DFT-LDA run on hexagonal intermetallic FePtAl (P6_3/mmc) finished: density of states within about 0.2 eV of the Fermi energy = 1.010 states/eV per atom, spin polarisation near the Fermi level = -61.77 %, maximum spin magnetic moment on a single atom = 2.466 μ_B
r2SCAN meta-GGA run on rhombohedral IGZO (InGaZnO4) (R3m), +3% biaxial strain in the (11-20) plane finished: energy difference ΔE with respect to the unstrained lattice = 16.62 meV per atom, half-trace of the in-plane stress tensor (compression negative) = 7.793 GPa